gaseous Nb(NH2)2, name: diamidoniobium by ωB97X-D3(BJ) => Nb-N distance (center to ligand) 1.988 Å, N-Nb-N angle 137 degrees
CH₃NCCH₂ on Al/Sc-terminated Al₃Sc(111) by detailed balance with unit sticking on RPBE//rev-vdW-DF2 (remark: the same calculation in rev-vdW-DF2 missed its lab check on binding energies) => log10 of the desorption rate constant in s⁻¹ (200 °C) 4.5, log10 of the desorption rate constant in s⁻¹ (300 °C) 7.0, log10 of the desorption rate constant in s⁻¹ (400 °C) 8.7
baddeleyite (ZrO₂), Oᵢ center, charge +1, spin 1/2, about C1 symmetry, nucleus: Zr with 8 O at 2.07 to 2.59 Å, 2.59 Å from the atom with the most spin by PBEsol on HSE06 geometries (remark: this charge is never the stable one) => quadrupole coupling eQVzz/h of ⁹¹Zr -25.3 MHz, net spin on the atom (in its Voronoi cell) -0.003 electrons
a-InGaZnO (In:Ga:Zn = 1:3:2), O atom (bonded to 1 Ga and 2 Zn; 3.35 Å from the defect) at interstitial H (charge -1; as a hydroxyl; nearest metals Zn at 2.6 Å, In at 2.6 Å, In at 2.7 Å, Ga at 3.0 Å and Ga at 3.1 Å) by LAK on r2SCAN geometries (remark: such values missed their lab check; a learned potential made the glass; metals trap two of the electrons, and in HSE06 such forms are almost never as stable as charge +1) => quadrupole coupling C_Q of ¹⁷O 5.43 MHz
amorphous InGaZnO4 (cooled at 3 K/ps), O atom (neighbours Zn at 1.99 Å (which has 4 O), Zn at 2.00 Å (4 O), Ga at 2.06 Å (5 O), In at 2.25 Å (5 O); 2.3 Å from the defect) at an O vacancy (charge +2; the missing O was bonded to 1 In, 1 Ga and 2 Zn; nearest metals Zn at 1.8 Å, Zn at 1.8 Å, Ga at 2.7 Å, In at 3.0 Å and Zn at 3.0 Å) by r2SCAN with half a core hole (remark: such values missed their lab check; a learned potential made the glass; includes a lasting rearrangement of the glass) => shift of the onset of the O K-edge absorption (relative to the same atom without the defect) -0.27 eV, shift of the centroid of the O K-edge absorption (relative to the same atom without the defect) -0.28 eV
SiClI_ads → SiCl_ads + I_ads step on the Ru/Si-terminated surface of CsCl-type RuSi(110) by harmonic transition-state theory on rev-vdW-DF2 (remark: this method missed its lab check on barriers) => log10 of the forward rate constant in s⁻¹ (200 °C) 11.8, log10 of the forward rate constant in s⁻¹ (300 °C) 11.9, log10 of the forward rate constant in s⁻¹ (400 °C) 11.9, log10 of the backward rate constant in s⁻¹ (300 °C, per site at unit coverages) 8.1
HfS₂/Ga₂S₃ heterobilayer with polar α-In₂Se₃-type Ga₂S₃, cells: 1×1 on 1×1, polar layer: strained to match, dipole toward HfS₂, fourfold side at the interface by rev-vdW-DF2 (remark: not checked against measurements) => valence band maximum relative to the vacuum above -5.592 eV, conduction band minimum relative to the vacuum above -5.359 eV
P(OH)⁺(g) → P(g) + OH⁺(g) by ωB97M-V//ωB97X-D3(BJ) (remark: not checked against measurements) => dissociation energy at 0 K 8.52 eV
the reaction Ti(CH3CH(CH2)CH3)CpCl2* → Ti(CH3C(CH2)CH3)CpCl2* + H* on Al-terminated Al3Ti(110) by optB88-vdW//rev-vdW-DF2 (remark: this method puts whole depositions too far uphill) => reaction energy (each species adsorbed separately) 0.45 eV
HfF₄(100) with a single HfF₄ unit added, reaction Hf(HCOO)* + 3 F* → HfF3(HCOO)(g) at the added Hf atom (originally bonded to 6 F), cell area 1.52 nm² by r2SCAN+rVV10 (remark: not checked against measurements) => desorption energy of the etch product 2.83 eV
Mg and Nb co-doped wurtzite GaN (8.33% and 4.17% of cation sites, respectively), cell and ions relaxed to zero stress, single Ga₄₂Mg₄Nb₂N₄₈ SQS cell by r2SCAN+rVV10 (remark: not checked against measurements) => electromechanical coupling kt² 2.5 %
pristine am-Al₂O₃ surface, Cl atom (bonded to Hf; Cl-Hf 2.36 Å) of intact adsorbed HfCl4, adsorbate coverage of 0.90 per nm² by r2SCAN ΔSCF on r2SCAN+rVV10 geometries (remark: not checked against measurements; one small patch, and a learned potential made the glass; at best metastable, as a reacted form is lower) => core-level Cl 2p3/2 binding-energy shift (relative to Cl bonded to Hf in gaseous HfCl4) -1.44 eV, initial-state part of the Cl 2p3/2 shift (relative to Cl bonded to Hf in gaseous HfCl4) -0.52 eV, final-state (screening) part of the Cl 2p3/2 shift (relative to Cl bonded to Hf in gaseous HfCl4) -0.92 eV
Si(111):H with one H per top Si, etch step Cl(g) → Cl (on the site's own Si), with none of the surface's bonds parted (the first reaction of Cl• near the Si-Si back bond of (*Si)3SiCl), cell area 1.15 nm² by rev-vdW-DF2//r2SCAN+rVV10 (remark: r2SCAN+rVV10 missed its lab check on barriers; a barrierless path may exist; another bond may react more easily; its electronic state is in doubt; semilocal DFT tends to lower or remove radicals' barriers; the etchant has already bound at the start; the saddle covers only part of the step; the saddle may be that of another motion) => reverse barrier 0.12 eV
gas-phase reaction SiF3(NCO) → SiF3 + NCO by a collision-limit estimate on r2SCAN-D4//PBE0-D3(BJ) (remark: not checked against measurements) => log10 of an upper bound on the high-pressure rate constant in s⁻¹ (200 °C) -38.3, log10 of an upper bound on the high-pressure rate constant in s⁻¹ (300 °C) -28.4, log10 of an upper bound on the high-pressure rate constant in s⁻¹ (400 °C) -21.5
free-standing puckered GeS ML with Sb at one Ge site by HSE06 (remark: such values missed their lab check) => transition level above valence band (+1/0) 1.40 eV, transition level below conduction band (+1/0) 1.06 eV, transition level relative to the vacuum level (+1/0) -4.20 eV, transition level above valence band (0/-1) 1.69 eV, transition level below conduction band (0/-1) 0.77 eV, transition level relative to the vacuum level (0/-1) -3.90 eV
first intermediate for B-N bond breaking with aqueous HF₂⁻ as the etching species (SiBN represented by the B(OH)₂-NHSiH₃ cluster), 3 further explicit waters, etchant at 1 mol/L, associative path; at this point: adduct by ωB97M-V/SMD//B3LYP-D4 => B-N Wiberg bond order (bond to the leaving group) 0.84, intrinsic atomic orbital charge on the central B 0.89 e, intrinsic atomic orbital charge on the leaving N -1.04 e, B-F Wiberg bond order (new bond) 0.69